We ran r2SCAN+U shifted to the HSE06 gap on CsCdUBr6 (P312) and found that its theoretical absorption onset energy minus bandgap is 0.20 eV, its direct-transition absorption onset at α = 10 × 10⁴ cm⁻¹ is 2.59 eV, its direct contribution to the absorption coefficient at 589 nm is 0.00 per μm and its limiting efficiency of a 0.5-micrometre-thick solar cell based on the direct absorption spectrum is 8.4 %.